With MACE-MPA-0 (machine-learned potential), we obtain for ordered LiTa0.5Nb0.5O3 (space group R3) a maximum phonon frequency at Γ (simulation cell) of 877.1 cm-1 and an E_mix (ref. LiNbO3 and LiTaO3, both R3c) of -5.428 meV atom⁻¹.